At the EAM (force field) level, FeCoNi2 (R-3m, #166) (under biaxial strain of -1.5% in the (0001) plane) shows a strain energy E_s of 5.891 meV per atom and a mean biaxial stress (tension positive) of -5.901 GPa. At the PET-MAD-S 1.6 (machine-learned potential) level, Ba4P2FCl (C2/m, #12) ((010) biaxial strain, ε_∥ = +1%, ε_⊥ = 0) shows a strain energy E_s of 1.328 meV per atom and a mean biaxial stress (tension positive) of 0.619 GPa. At the r2SCAN+D3(BJ)-ATM level, ordered InP0.2As0.8 (I-4, #82) (under biaxial strain of +1% in the (001) plane) shows a strain energy E_s of 1.384 meV per atom and a mean biaxial stress (tension positive) of 0.796 GPa. According to MACE-MPA-0 (machine-learned potential), Nb5O12 (C2, #5) (under biaxial strain of +0.8% in the (100) plane) (remark: doubtful: it relaxed to a cell whose proportions differ from the given one's by over 8%) has a strain energy E_s of 0.441 meV per atom and a mean biaxial stress (tension positive) of 0.519 GPa. At the MACE-MPA-0 (machine-learned potential) level, Au2CuSn3 (C2/m) (+1% uniaxial strain along [010]) shows a strain energy E_s of 0.280 meV per atom and a uniaxial stress σ (positive in tension) of 0.407 GPa. According to PET-OMat-S (machine-learned potential), rock-salt TiC (Fm-3m) (+1.5% biaxial strain in the (001) plane, other dimensions held) has a strain energy E_s of 7.986 meV per atom and a mean biaxial stress (tension positive) of 8.025 GPa. According to PET-OMat-S (machine-learned potential), CdZnSeTe (P3m1, #156) (under biaxial strain of +1.5% in the (10-10) plane) has a strain energy E_s of 3.191 meV per atom and a mean biaxial stress (tension positive) of 1.115 GPa. At the PET-MAD-S 1.6 (machine-learned potential) level, PtBiSb (R3, #146) ((0001) biaxial strain, ε_∥ = -1.5%, ε_⊥ = 0) shows a strain energy E_s of 7.973 meV per atom and a mean biaxial stress (tension positive) of -3.610 GPa. According to PET-OMat-S+D3(BJ) (machine-learned potential), VCl2 (C2/m, #12) (under biaxial strain of +2.25% in the (001) plane) (remark: doubtful: it relaxed to a cell whose proportions differ from the given one's by over 8%) has a strain energy E_s of 5.637 meV per atom and a mean biaxial stress (tension positive) of 1.944 GPa. According to PBEsol, ZnSiN2 (R3m, #160) (under biaxial strain of +0.5% in the (0001) plane) has a strain energy E_s of 0.498 meV per atom and a mean biaxial stress (tension positive) of 2.020 GPa. At the PBE level, orthorhombic BaTiO3 (uniaxial [010] strain of +1.5%) shows a strain energy E_s of 1.273 meV per atom and a uniaxial stress σ (positive in tension) of 2.311 GPa. At the SevenNet-l3i5 (machine-learned potential) level, cubic perovskite SrCoO3 (Pm-3m, #221) (under biaxial strain of -1% in the (111) plane) shows a strain energy E_s of 1.478 meV per atom and a mean biaxial stress (tension positive) of -2.060 GPa. At the PBEsol level, SrPbHf2O6 (Amm2, #38) (-2.4% uniaxial deformation along [010], cell otherwise fixed) shows a strain energy E_s of 7.452 meV per atom and a uniaxial stress σ (positive in tension) of -6.993 GPa. At the PBEsol+D3 level, Ba2Zn3As2O2 (I4/mmm, #139) (under biaxial strain of +3% in the (100) plane) shows a strain energy E_s of 13.77 meV per atom and a mean biaxial stress (tension positive) of 3.744 GPa. At the PBE level, IrNiGe2 (Pmn2_1, #31) (under biaxial strain of +1% in the (001) plane) shows a strain energy E_s of 2.170 meV per atom and a mean biaxial stress (tension positive) of 2.287 GPa. At the PBE+U level, SrCeO3 (P3m1, #156) (under biaxial strain of -4.5% in the (0001) plane) shows a strain energy E_s of 52.19 meV per atom and a mean biaxial stress (tension positive) of -12.54 GPa. According to SevenNet-l3i5+D3(BJ) (machine-learned potential), an atomically thin sheet of MoW3S2Se6 (biaxially strained in plane by +1%) has a strain energy E_s of 2.771 meV per atom and a mean in-plane stress (σ_xx + σ_yy)/2 (negative in compression) of 1.414 N/m. According to PBEsol, ordered Hf0.75Ti0.25O2 (Immm, #71) (under biaxial strain of +1.5% in the (001) plane) (remark: doubtful) has a strain energy E_s of 9.334 meV per atom. At the SevenNet-l3i5 (machine-learned potential) level, Mg2CdZnO4 (P4/mmm, #123) (under biaxial strain of +1.5% in the (001) plane) shows a strain energy E_s of 3.471 meV per atom and a mean biaxial stress (tension positive) of 3.239 GPa. At the RPBE level, Ba2YNbO6 (Fm-3m) (-0.5% biaxial strain in the (111) plane) shows a strain energy E_s of 0.643 meV per atom and a mean biaxial stress (tension positive) of -1.113 GPa. At the PET-MAD-S 1.6 (machine-learned potential) level, TiNbN2 (C2/m) (+0.75% uniaxial strain along [010]) shows a strain energy E_s of 0.480 meV per atom and a uniaxial stress σ (positive in tension) of 2.091 GPa. At the PET-OMat-S+D3(BJ) (machine-learned potential) level, Y2Sc3In2N7 (R3m) (+1% biaxial strain in the (0001) plane, other dimensions held) shows a strain energy E_s of 3.497 meV per atom and a mean biaxial stress (tension positive) of 4.386 GPa. According to PET-OMAD-S (machine-learned potential), ordered Cd0.4Zn0.6S (R3m, #160) ((0001) biaxial strain, ε_∥ = +3.6%, ε_⊥ = 0) has a strain energy E_s of 24.10 meV per atom and a mean biaxial stress (tension positive) of 4.676 GPa. According to PET-OMat-S (machine-learned potential), MnFe2 (Fmmm, #69) (under biaxial strain of +1.6% in the (010) plane) has a strain energy E_s of 5.349 meV per atom and a mean biaxial stress (tension positive) of 4.515 GPa. At the PBEsol level, alpha-SrSi2 ((001) biaxial strain, ε_∥ = +2.25%, ε_⊥ = 0) shows a strain energy E_s of 8.849 meV per atom and a mean biaxial stress (tension positive) of 2.793 GPa. According to MACE-MPA-0 (machine-learned potential), Co2NiSi6 (I4/mmm, #139) (uniaxial [100] strain of +2%) has a strain energy E_s of 3.059 meV per atom and a uniaxial stress σ (positive in tension) of 3.740 GPa. At the r2SCAN level, ScPb2TaO6 (Amm2, #38) (under biaxial strain of +2% in the (001) plane) shows a strain energy E_s of 9.098 meV per atom and a mean biaxial stress (tension positive) of 5.121 GPa. According to PET-OMat-S (machine-learned potential), Fe2PdNiB2 (Cm, #8) ([100]–[010] shear strain: +6.75%) has a strain energy E_s of 9.405 meV per atom and a shear stress σ_s of 4.582 GPa. At the PET-OMAD-S (machine-learned potential) level, Pb6CdZnSe8 (P2/m, #10) (under biaxial strain of +3% in the (001) plane) shows a strain energy E_s of 8.490 meV per atom and a mean biaxial stress (tension positive) of 1.714 GPa. At the PET-MAD-S 1.6 (machine-learned potential) level, a sheet of W2MoS3Se3 (+3% biaxial strain in its plane) shows a strain energy E_s of 26.67 meV per atom and a mean in-plane stress (σ_xx + σ_yy)/2 (negative in compression) of 4.364 N/m. At the GFN1-xTB (tight binding) level, zinc-blende GaAs (F-43m) (-1% uniaxial strain along [001]) shows a strain energy E_s of 0.399 meV per atom and a uniaxial stress σ (positive in tension) of -0.535 GPa. At the PBE level, Ga6P5As (Pmm2) (+1.6% biaxial strain in the (100) plane) shows a strain energy E_s of 5.121 meV per atom and a mean biaxial stress (tension positive) of 2.514 GPa.